Calculated properties

Q: What does r²SCAN give for PdIn3 in Cmcm, orthorhombic?
A: The density is 8.18 g/cm^3, the signed distance to the hull of all other phases (positive above) is 50 meV/atom, the cohesive energy of the solid is 3.16 eV/atom and the D(EF) is 0.38 per eV per atom.